Computed values

hafnium nitride in Fm3̄m, vacancy-mediated Co diffusion, replacing hafnium, with a hafnium-site vacancy as its partner
functional: HSE06 on r2SCAN geometries
remark: not checked against measurements; a hybrid on so coarse a k-mesh is unreliable in a metal; activation energies built on it missed their lab check
migration barrier (in all three dimensions): 3.61 eV
top of the highest hop in which the guest moves (above the lowest guest-vacancy pair): 3.61 eV

c-silicon, substitutional Se dopant paired with a substitutional Se dopant (SeSi–SeSi), charge 0, atom: Se with 3 Si at 2.41 to 2.42 Å, part of the defect
functional: HSE06 ΔSCF on r2SCAN geometries
remark: such values missed their lab check, which had only other elements; one k-point can split like atoms by about 0.3 eV; less sure, as charge may have moved towards the hole
core-level Se 3d binding-energy shift (relative to Se on Si's site at charge 0): -0.60 eV

regular O atom near the interface of amorphous Al2O3 on ZnO(11-20), 5.3 Å into the amorphous Al2O3 from interface 1, total charge +1, reaction: O-H → H on another O, sought towards the channel's middle
functional: HSE06
remark: one path at one site in one model; not checked against measurements
forward barrier: 1.14 eV
reverse barrier: 1.04 eV
reaction energy (final less initial state): 0.09 eV

the reaction Ru(CH3NC(CH3)NCH2)(Me-amd)* → Ru(Me-amd)* + CH3NC(CH3)NCH2* on Ru(10-11), Me-amd: N,N'-dimethylacetamidinate
functional: rev-vdW-DF2
remark: the barrier may be too low, as DFT didn't follow the whole path
Ru-N distance in the transition state (breaking bond): 3.27 Å
magnitude of the transition state's imaginary frequency (rigid slab): 65 cm-1
net Bader charge on the adsorbate in the transition state: -1.00 e
zero-point correction to the forward barrier: -0.04 eV

amorphous Ga-Zn oxide (Ga:Zn = 1:1), Ga atom (bonded to 4 O; 3.88 Å from the defect) at interstitial H (charge -1; as H on metal; nearest metals Zn at 1.7 Å, Zn at 1.9 Å, Zn at 2.3 Å, Zn at 2.8 Å and Zn at 3.0 Å)
functional: HSE06 on r2SCAN geometries
remark: such values missed their lab check; a learned potential made the glass; usually not the lowest form at this charge; includes a lasting rearrangement of the glass
quadrupole coupling C_Q of ⁷¹Ga: -20.0 MHz

gaseous Mg(NHMe)2⁻, doublet, anion of: bis(methylamido)magnesium
functional: ωB97X-D3(BJ)
Mg-N distance (center to ligand): 1.961 Å
N-Mg-N angle: 123 degrees

rutile cell of 8 TiO₂ formula units with substitution of 2 V for Ti and 2 N for O, lowest-energy config. found, stress = 0, SG P1, ideal rutile axes, a ≤ b
functional: PBEsol
remark: not checked against measurements; undoped rutile TiO2 comes out much too soft; includes local shifts around the defects
mean polar displacement of Ti along a: 0.003 Å
mean polar displacement of Ti along b: 0.014 Å
mean polar displacement of Ti along c: 0.158 Å

amorphous In-Ga-Zn oxide (In:Ga:Zn = 4:1:1), In atom (bonded to 6 O at 2.15 to 2.30 Å), defect-free, quenched sample 1
functional: HSE06 on r2SCAN geometries
remark: such values missed their lab check, which had only other elements; a learned potential made the glass
quadrupole coupling C_Q of ¹¹⁵In: 166 MHz

antipolar orthorhombic (Pbca) HfO2 with Ca on 3.12% of the cation sites and compensating vacancies on 1.56% of the O sites, clamped to the polar phase's (111) plane at +3% biaxial strain, in its own lowest orientation, one quasi-random Hf31CaO63 cell
functional: LDA
remark: not checked against measurements
shortest edge of the pseudocubic cell: 5.037 Å
middle edge of the pseudocubic cell: 5.072 Å
longest edge of the pseudocubic cell: 5.250 Å

amorphous Si3N4 with 4.3 NH2 and 4.3 NH per nm², reaction tBuCOOH → O2CtBu* + H* (by O-H scission, opening one of the surface's Si-N bonds; tBuCOOH = pivalic acid), 1.16 nm² cell, gas at 10 Pa
functional: transition-state theory on rev-vdW-DF2//r2SCAN+rVV10
remark: this method missed its lab check on sticking probabilities; its edge-sharing tetrahedra may be unusually reactive; one patch of a glass that a learned potential made; the product can fall back, so it assumes a further step that takes 1 s; the slab has a lower form
log10 of the net rate per site in s⁻¹, ignoring competing reactions (150 °C): 0.4
log10 of the net rate per site in s⁻¹, ignoring competing reactions (250 °C): -2.3
log10 of the net rate per site in s⁻¹, ignoring competing reactions (350 °C): -4.1
log10 of the net rate per site in s⁻¹, ignoring competing reactions (450 °C): -5.4

gaseous RuFCl3, name: trichlorofluororuthenium
functional: r2SCAN-D4//ωB97X-D3(BJ)
remark: not checked against measurements; a ground state's spin is unsure
vertical ionization energy: 9.45 eV
adiabatic ionization energy: 9.44 eV
vertical electron affinity: 2.60 eV
adiabatic electron affinity: 4.23 eV

rutile TiO2 in P42/mnm, vacancy of O next to a vacancy of Ti, charge -1, spin 1/2, about C1 symmetry
functional: PBEsol on HSE06 geometries
remark: this charge is never the stable one
net spin on all the O atoms: 1.08 electrons
net spin on all the Ti atoms: -0.09 electrons

amorphous SiO₂ with an areal OH density of 4.1 groups/nm², reaction O-H* + (O)2GaMe* → (O)3Ga* + CH4 (later ligand exchange; following O-H* + GaMe3 → O-GaMe2* + CH4 and then O-H* + O-GaMe2* → (O)2GaMe* + CH4; the grafted Ga is bonded to two O of the surface), slab model with a 1.45 nm² lateral cell
functional: r2SCAN+rVV10
remark: not checked against measurements; may be largely strain; one patch of a glass that a learned potential made
reaction energy (to the separated products): 1.45 eV
reaction energy (to the adsorbed products, before desorption): 1.16 eV
desorption energy of the gaseous product: 0.28 eV

aqueous conversion of [SiF4(OH)]⁻ (trigonal bipyramidal, singlet) to [SiF4(OH)(H2O)]⁻ (octahedral, singlet), reaction balanced with liquid water
functional: LC-ωPBE-D3(BJ)/SMD//B3LYP-D4 with no outer waters
remark: not checked against measurements
standard Gibbs energy change at 25 °C: 32.6 kJ/mol

CH₃NH adsorbed on the Ni/Si-terminated NiSi(111) surface
functional: optB88-vdW//rev-vdW-DF2
remark: the same calculation in rev-vdW-DF2 missed its lab check
formation energy (against CH4(g), NH3(g) and H2(g)): -0.26 eV

polar orthorhombic (Pca21) Hf₀.₅Zr₀.₅O₂ with Ce on 12.5% of the cation sites, fully relaxed, one Hf₁₄Zr₁₄Ce₄O₆₄ SQS, uniform shift-across (SA) switching path through Pbcm, O passing through the cation planes
functional: r2SCAN+rVV10
remark: this method missed its lab check; real films switch at far lower fields
intrinsic coercive field from the path's steepest slope (forward): 14.3 MV/cm
intrinsic coercive field from the path's steepest slope (backward): 14.2 MV/cm

molybdenum in Im3̄m, interstitial P (Pᵢ), most favorable position, P 6-fold coordinated by Mo
functional: r²SCAN
remark: rough, from a coarse k-mesh
relaxation volume: 19.0 Å³

Cu_2 cluster on monolayer WSe₂, without surface reaction
functional: HSE06+D3(BJ)//r2SCAN+rVV10
remark: the same calculation in r2SCAN+rVV10 missed its lab check
energy of the heaped or upright form less the flat-lying form: -0.09 eV

gaseous B(SiCl3)Cl, name: chloro(trichlorosilyl)boron
functional: ωB97M-V//ωB97X-D3(BJ)
remark: not checked against measurements
adiabatic ionization energy: 7.15 eV

amorphous In-Ga-Zn oxide (In:Ga:Zn = 1:3:2), O atom (bonded to 2 Ga and 1 Zn at 1.83 to 2.02 Å) (the higher in coupling of 2 such), defect-free, quenched sample 5
functional: r2SCAN with semicore states
remark: such values missed their lab check; a learned potential made the glass
quadrupole coupling C_Q of ¹⁷O: 6.06 MHz

gaseous Fe(iPr-fmd)2, iPr-fmd: N,N'-diisopropylformamidinato
functional: ωB97M(2)//PBE0-D3(BJ)
energy of the triplet relative to the quintet: 5.9 kJ/mol

gas-phase DEA pathway of PO(OH)₂ with PO(OH)⁻ as the ionic fragment and OH as the neutral fragment
functional: r2SCAN-D4//ωB97X-D3(BJ)
remark: not checked against measurements
thermochemical threshold energy at 0 K: 2.13 eV

AlSb in F-43m, Cl on Sb's site
functional: HSE06
remark: a charge may not be stable
lowest stable charge: -2 e

amorphous In-Ga-Zn oxide (In:Ga:Zn = 3:1:2), Zn atom (bonded to 4 O; 2.86 Å from the defect) at an O vacancy (charge +2; the missing O was bonded to 1 In and 2 Zn; nearest metals Zn at 2.2 Å, In at 2.6 Å, Zn at 2.9 Å, Zn at 3.2 Å and In at 3.2 Å)
functional: r²SCAN
remark: such values missed their lab check; a learned potential made the glass
quadrupole coupling C_Q of ⁶⁷Zn: -21.4 MHz
field-gradient asymmetry η: 0.78